Calculated properties

## Cd2SeS (space group P4/mmm)
LDA results
remark: doubtful: it includes the strain energy of another functional's geometry
E_form: -0.49 eV per atom

## L10 PtNi (space group P4/mmm), under 8 GPa
PBEsol results
lattice parameter along the a axis: 2.659 Å
lattice constant c: 3.502 Å
volumetric mass density: 17.02 g/cc
average nearest-neighbor distance ⟨d_NN⟩: 2.569 Å
min. Ni–1NN distance: 2.569 Å
distance from nickel to the furthest atom in its first coordination sphere: 2.659 Å

## In3GaTe4, sheet, +1.5% biaxial strain in its plane
HSE06 results
computed direct gap E_g,dir: 1.726 eV

## RbCuTe (space group P4/nmm), (001) biaxial strain, ε = +1%
HSE06 results
computed direct gap E_g,dir: 1.187 eV